crystal	case	theory	remark	quadrupole coupling C_Q of ¹⁷O [MHz]
amorphous-phase InGaZnO4	O atom (bonded to 2 In and 2 Ga; 2.86 Å from the defect) (the lower in coupling of 2 such) at an O vacancy holding one H (charge -1; as H on metal; the missing O was bonded to 3 In and 1 Zn; nearest metals Zn at 1.5 Å, Zn at 1.7 Å, Zn at 1.8 Å, Zn at 2.4 Å and Zn at 3.2 Å)	HSE06 on r²SCAN geometries	such values missed their lab check; a learned potential made the glass; metals trap two of the electrons, and in HSE06 such forms are almost never as stable as charge +1; includes a lasting rearrangement of the glass	-3.21